Formula; Case; Method; Remark; Reactive adsorption energy from the gas (negative if exothermic) [eV]
MeSH adsorbed on Mo(110), with half a layer of O in threefold hollows (2×1); coverage 0.89 per nm², reacted: split into CH3S (on Mo) and H (on Mo), 1 S-H bond opened; r²SCAN+rVV10; "not checked against measurements; other products may be lower"; -2.30
CH₂ adsorption complex on Si₀.₅Ge₀.₅(100)-(2x1) at an hydrogen coverage of one atom per dimer atom; coverage 0.82 per nm², reacted: CH3 (with H from the surface, on Si); ωB97M-V//r²SCAN+rVV10; "not checked against measurements; one random arrangement of the alloy; other products may be lower"; -5.03
AlMe3 adsorbed on α-cristobalite SiO2(101) with 4.9 Cl per nm²; coverage 0.61 per nm², reacted: split into AlC2H6Cl (with Cl from the surface, unbound) and CH3 (on Si), 1 Al-C bond opened; ωB97M-V//r²SCAN+rVV10; "not checked against measurements; counts from the monomer, though the vapour can be largely dimers; other products may be lower"; -1.52
acetylacetone (enol) adsorbed on bare monoclinic HfO2(001); coverage 0.95 per nm², reacted: split into C5H7O2 (on Hf) and H (on O), 1 O-H bond opened; ωB97M-V//r²SCAN+rVV10; "the surface is metastable, as it has a lower form; other products may be lower"; -4.28
SF₆/bixbyite-Y₂O₃(111) (clean surface); coverage 0.52 per nm², reacted: split into SF4 (on Y) and 2 × F (on Y), 2 S-F bonds opened; rev-vdW-DF2//r²SCAN+rVV10; "not checked against measurements; other products may be lower"; -2.01
SiMeCl3 adsorbed on bare Si(100), with buckled dimers (p(2×2)); coverage 0.85 per nm², reacted: split into SiCH3Cl2 (on Si) and Cl (on Si), 1 Si-Cl bond opened; rev-vdW-DF2//r²SCAN+rVV10; "the same calculation in r2SCAN+rVV10 missed its lab check; other products may be lower"; -2.34
Si₂Cl₆ on bare alpha-Al₂O₃(0001); coverage 0.73 per nm², reacted: split into Si2Cl5 (on Al and O) and Cl (on Al), 2 Si-Cl bonds opened and 1 Si-Cl bond formed; r²SCAN+rVV10; "not checked against measurements; other products may be lower"; -3.24
AcOH adsorbed on the bare GaN(101̄0) surface; coverage 1.01 per nm², reacted: split into C2H3O2 (on Ga) and H (on N), 1 O-H bond opened; HSE06-D3//r²SCAN+rVV10; "not checked against measurements; other products may be lower"; -3.67
HBr/bixbyite-In₂O₃(111) (clean surface); coverage 0.56 per nm², reacted: split into Br (on In) and H (on O), 1 Br-H bond opened; r²SCAN+rVV10; "not checked against measurements; other products may be lower"; -3.06
Si₂H₆ on unpassivated C54-TiSi₂(001); coverage 0.64 per nm², reacted: split into 2 × SiH3 (on Si and Ti), 1 Si-Si bond opened; optB88-vdW; "not checked against measurements; the thin slab distorts; the surface is metastable, as it has a lower form; other products may be lower"; -1.99
SOCl₂/NiSi(010) adsorption system, bare substrate, Pnma axes with b < a and b < c; coverage 0.89 per nm², reacted: split into SO (on Ni and Si) and 2 × Cl (on Si), 2 S-Cl bonds opened; vdW-DF2; "not checked against measurements; the thin slab distorts; the surface is metastable, as it has a lower form; other products may be lower"; -5.10
H₂S on clean AlN(101̄0); coverage 1.08 per nm², reacted: split into SH (on Al) and H (on N), 1 S-H bond opened; r²SCAN+rVV10; not checked against measurements; -2.91
HNMe2 adsorbed on bare TiN(111), ending in Ti; coverage 1.08 per nm², reacted: split into C2H4N (on Ti) and 3 × H (on Ti), 2 C-H and 1 N-H bonds opened; rev-vdW-DF2; "the same calculation in r2SCAN+rVV10 missed its lab check; other products may be lower"; -5.32
trisilylamine adsorbed on bare MgO(100); coverage 0.71 per nm², reacted: 2 of its Si on 1 O, its N on 1 Mg, 3 of its H on 1 Mg, rearranged, and in the adsorbate 1 Si-H bond opened and 1 Si-H bond formed; ωB97M-V//r²SCAN+rVV10; "not checked against measurements; other products may be lower"; -1.43
XeF₂ on O-precovered W(110) (half monolayer, threefold hollows, 2×1 periodicity); coverage 0.88 per nm², reacted: split into Xe (unbound) and 2 × F (on W), 2 Xe-F bonds opened; r²SCAN+rVV10; not checked against measurements; -6.92
EtSH adsorbed on bare θ-TaN(0001), ending in Ta; coverage 1.12 per nm², reacted: split into C2H5 (on Ta), S (on Ta) and H (on Ta), 1 S-C and 1 S-H bonds opened; vdW-DF2; "the same calculation in r2SCAN+rVV10 missed its lab check; the surface is metastable, as it has a lower form; other products may be lower"; -5.10
atomic F on the H-terminated Ge(110) surface, with every outermost Ge atom capped by one H; coverage 0.74 per nm², reacted: HF (with H from the surface, unbound); RPBE-D3//r²SCAN+rVV10; "not checked against measurements; other products may be lower"; -3.17
TMGa adsorbed on the clean Ru(0001) surface; coverage 0.99 per nm², reacted: split into GaCH3 (on Ru) and 2 × CH3 (on Ru), 2 Ga-C bonds opened; r²SCAN+rVV10; "this method missed its lab check; other products may be lower"; -3.60
OH adsorbed on diamond(100)-(2×1), with one H on each dimer atom; coverage 0.99 per nm², reacted: OH2 (with H from the surface, unbound); rev-vdW-DF2//r²SCAN+rVV10; not checked against measurements; -1.12
GaEt3 adsorbed on bare β-Ga2O3(010); coverage 0.73 per nm², reacted: split into GaC4H10 (on O) and C2H5 (on Ga), 1 Ga-C bond opened; RPBE-D3//r²SCAN+rVV10; "not checked against measurements; the surface is metastable, as it has a lower form; other products may be lower"; -3.07
trisilylamine adsorbed on bare rutile SnO2(110); coverage 0.78 per nm², reacted: split into Si3NH8 (on O) and H (on O), 1 Si-H bond opened; rev-vdW-DF2//r²SCAN+rVV10; "not checked against measurements; electrons probably enter the slab's conduction band, so it's sensitive to the cell and method; depends on the slab's thickness; other products may be lower"; -3.97
adsorbed SiCl₄ on bare Ni(100); coverage 1.04 per nm², reacted: split into SiCl (on Ni) and 3 × Cl (on Ni), 3 Si-Cl bonds opened; r²SCAN+rVV10; "this method missed its lab check; other products may be lower"; -5.38
InMe3 adsorbed on chlorinated rutile TiO2(110), with 2.6 terminal Cl and 2.6 bridging Cl per nm²; coverage 0.87 per nm², reacted: split into InCH3 (on Cl and O) and C2H6 (unbound), 2 In-C bonds opened and 1 C-C bond formed; r²SCAN+rVV10; "not checked against measurements; depends on the slab's thickness; other products may be lower"; -3.10
AlMe3 adsorbed on bare amorphous InGaZnO4; coverage 0.86 per nm², reacted: split into AlC2H6 (on O and Zn) and CH3 (on In), 1 Al-C bond opened; r²SCAN+rVV10; "not checked against measurements; one small patch, and a learned potential made the glass; counts from the monomer, though the vapour can be largely dimers; other products may be lower"; -3.76